First-principles data

With LDA, we obtain for triclinic SrBaCdPbTe4 in P-1, #2 (remark: doubtful) an electron effective mass of 0.21 m0.

With r2SCAN+rVV10, we obtain for a neutral Y-on-Ni antisite (site 2 of 4) in Y3Ni8Ag in Cm (36-atom cell) a DOS within ~0.4 eV of EF of 0.715 states/eV per atom.

Calculations on a neutral palladium vacancy (V(Pd)) (site 1 of 3) in orthorhombic CrPd3 in Fmmm, #69 (32-atom host supercell) with PBEsol+DMFT yield a maximum long-time d-shell magnetic moment in the paramagnetic phase of 4.301 μB and a largest instantaneous d-electron local moment of 4.395 μB.

Calculations on a neutral vanadium vacancy (Vac(V)) (site 1 of 5) in monoclinic V11Fe in C2/m, #12 (24-atom host supercell) with TASK yield a DOS within ~0.4 eV of EF of 1.226 states/eV per atom.

With EAM (force field), we obtain for tetragonal Pt5Pd in P4/mmm, #123 an average volume per atom of 15 A^3/atom.

Calculations on a (001)-oriented slab of MoNi2 (ca. 11 Å thick, outermost nickel exchanged for cobalt) with LDA yield a net magnetic moment μ of 0.2 μB per atom.

Calculations on rhombohedral potassium hexafluoroosmate(V) in R-3, #148 with optPBE-vdW yield a net magnetic moment μ of 0.4 μB per atom.

With r2SCAN+D4, we obtain for tetragonal NaBeP (100) in P4/nmm, #129 (film thickness 7.5 Å) a calculated energy band gap of 1.6 eV.

With HSE06, we obtain for the (001) surface of Pd8AgZn2 in Immm (11.9 Å film) a DOS within ~0.2 eV of EF of 0.408 states/eV per atom.

Calculations on a (111)-oriented slab of Cu3Sn (≈9-Å-thick layer) with HSE06 (remark: doubtful: this k-mesh is coarse for a metal) yield a work function φ of 4.7 eV.

Calculations on rhombohedral CsRb2Ag3As2 in R-3m, #166 with PBEsol (remark: doubtful) yield an orientationally averaged electronic relative permittivity εr,∞ of 7.809 and an orientationally averaged refractive index in the long-wavelength limit of 2.795.

With PBEsol, we obtain for monoclinic Pt7PdGe2Si6 in Pm, #6 a DOS within ~0.4 eV of EF of 0.263 states/eV per atom.